* amorphous SiO₂ surface with 4.1 OH groups per nm², band of the Si-O stretch of OH bonded to Mo and Si (mixed with the motion of the slab's own bonds; one mode per cell) at the reacting site before the step O-H* + O-MoCl4* → (O)2MoCl3* + HCl (earlier: MoCl5 binds at O-H and loses Cl as HCl), 1.5 nm² per periodic cell: PBEsol (remark: not checked against measurements; one small patch, and a learned potential made the glass; less sure, as it couples to atoms that were held) surface-normal component of the infrared intensity per cell 52 km/mol
* clean, 2×1-reconstructed (001) face of silicon, band of the Si-H stretch of SiH bonded to three Si (one mode per cell) at the reacting site after the step PH3(g) → PH2* + H* (at the two atoms of one dimer (bare Si and bare Si)), 2.4 nm² per periodic cell: rev-vdW-DF2 (remark: not checked against measurements; the product may have lower forms) surface-normal component of the infrared intensity per cell 12 km/mol
* β-Si3N4(0001) with 6.0 NH2 and 6.0 NH per nm², band of the Si-N stretch of NH2 bonded to Si (mixed with the motion of the slab's own bonds; 3 modes per cell) at the reacting site before the step N-H* + Hf(NMe2)4 → N-Hf(NMe2)3* + HNMe2, 1.5 nm² cell: rev-vdW-DF2 (remark: not checked against measurements) surface-normal component of the infrared intensity per cell 56 km/mol